Calculated properties

- Zn2SnO4 in P4122, Cr on Zn's site, on the 4a site with 6 O neighbours at a mean 2.13 Å: DFT-r2SCAN (remark: this charge state isn't settled) closest chromium–oxygen distance, charge state +2 1.89 Å, Cr displacement from the ideal lattice site, charge state +2 0.05 Å, closest chromium–oxygen distance, charge state +1 1.99 Å, Cr displacement from the ideal lattice site, charge state +1 0.10 Å